Zn2BeCd3Se6 (space group P3m1)
functional: LMBJ
hole mass (harmonic mean over directions): 0.545 m_e

W3S2Se2Te2 (space group P3m1), -1% biaxial strain in the (0001) plane
functional: r²SCAN+D3(BJ)
remark: doubtful: the gap is so narrow that the bands may be crossed or inverted
calculated smallest direct gap: 0.249 eV

CuAlSnSe4 (space group No. 82)
functional: rVV10
formation energy: -0.5 eV/atom

niobium disulphide (NbS2) (space group No. 187), 3 GPa
functional: r²SCAN+D3(BJ)
volume: 20 Å³/atom

MgAuB4 (space group No. 191)
functional: WC
volume: 10 Å³/atom

Ba2Zn7Al (space group No. 115)
functional: hybrid DFT (HSE06)
calculated band gap: 0.0 eV

Cd2SiTe4 (space group I-42m)
functional: DFT (r2SCAN)
bulk modulus: 26 GPa

NbAu4 (space group No. 87)
functional: hybrid DFT (HSE06)
remark: without LO-TO splitting
highest zone-center phonon frequency: 164 cm-1

Ni5GaP (space group No. 123)
functional: DFT (r2SCAN)
density of states within about 0.2 eV of the Fermi level: 0.169 states/eV per atom

LaNiO2 (space group No. 123), 10 GPa
functional: DFT (r2SCAN)
net magnetic moment: 0.2 μB/atom

CsSrBiBr6 (space group No. 163), in the unit cell of CsCaBiBr6
functional: hybrid DFT (HSE06)
mean electron effective mass: 2.08 m_e

PbZnSe2 (space group No. 122)
functional: r²SCAN0
calculated smallest direct gap: 2.728 eV

BeAg2HfS4 (space group No. 121)
functional: DFT (LDA)
remark: doubtful: it includes the strain energy of another functional's geometry
formation energy: -0.8 eV/atom

A-type lutetium(III) oxide (space group No. 164)
functional: HSE06+BSE
refractive index at 589 nm with excitons: 2.178
lab value: Lu2O3 (Ia-3): refractive index = 1.9349 (at 589 nm)

FeBiTe (space group No. 14)
functional: AM05
calculated smallest direct gap: 0.422 eV

SrPdSb2O6 (space group R3), on the lattice of SrPdBi2O6
functional: DFT (r2SCAN)
mean distance to the nearest neighbour: 2.061 Å
mean distance from the Sb site to its 6 nearest neighbours: 2.379 Å